Calculated properties

* rhombohedral IrRbF6 in R-3m: LMBJ largest atomic spin magnetic moment 1.603 μ_B
* LaNiO6Br in P312, spins up-up-down: r²SCAN largest atomic spin magnetic moment 1.645 μ_B, energy relative to the FM-initialized state -5.498 meV per Ni atom
* orthorhombic VBa2O3H in Immm, at 6 GPa: GGA-PBEsol (remark: doubtful: it relaxed to a cell whose proportions differ from the given one's by over 8%) largest atomic spin magnetic moment 1.216 μ_B
* cubic MoF3 in Pm-3m: AM05 largest atomic spin magnetic moment 2.474 μ_B; vs measured: MoF3 (rhombohedral VF3 type, R-3c): ordered moment 3 μB (for Mo, approximate, neutron diffraction)
* rhombohedral ZrNiO3 in R-3: PBEsol+SOC largest atomic spin magnetic moment 1.548 μ_B, largest absolute orbital contribution to an atom's magnetic moment 0.158 μ_B
* cubic CrRb3H6 in Fm-3m: GGA-PBEsol (remark: doubtful) largest atomic spin magnetic moment 2.233 μ_B, Hill-averaged Poisson ratio 0.252, polycrystalline longitudinal sound velocity 3.615 km s⁻¹, shear sound speed (polycrystalline) 2.081 km s⁻¹, Debye characteristic temperature from elastic data 269.5 K
* tetragonal CrUBa2O6 in P4/mmm, P4/mmm order with 33% unlike pairs: HSE largest atomic spin magnetic moment 2.826 μ_B
* trirutile VTa2O6: HSE (remark: not the ground state) largest atomic spin magnetic moment 2.113 μ_B, median optical transition energy 6.065 eV
* tetragonal BiMnO4 in I4_1/amd, spins up-down-up-down: GGA-PBEsol largest atomic spin magnetic moment 1.563 μ_B, relative total energy (ferromagnetic start = 0) 8.731 meV per Mn atom
* tetragonal CrHf4N4 in I4/m, on the lattice of Hf4TiN4: HSE largest atomic spin magnetic moment 2.777 μ_B
* rhombohedral Cr4SrSe8 in R-3m, spins alternating (10-10) planes: HSE largest atomic spin magnetic moment 3.027 μ_B
* rhombohedral FeBi2TiO6 in R-3, +3% biaxial strain in the (0001) plane, other dimensions held: r²SCAN largest atomic spin magnetic moment 3.673 μ_B, energy relative to the unstrained structure 20.38 meV/atom, mean in-plane stress σ_∥ (positive = tensile) 8.483 GPa